Computed values

Ti3C2 in C2/m by r2SCAN -> DOS at the Fermi level 0.42 per eV per atom
Sc3Ni4B4C3 in I4/mmm by r2SCAN -> DOS at the Fermi level 0.20 per eV per atom
SrCu6Si2 in P4/mmm by r2SCAN -> DOS at the Fermi level 0.29 per eV per atom
Ag4SnSb in P4mm by r2SCAN -> DOS at the Fermi level 0.29 per eV per atom